First-principles data

Within DFT-r2SCAN, RbNaSe [P4/nmm] is found to have a low-frequency dielectric constant of 7.7.

IrAl5 [Pmmm] (+0.8% biaxial strain in the (010) plane) was studied in DFT-PBEsol (remark: without LO-TO splitting), where its highest optical phonon frequency at Γ equals 397 1/cm.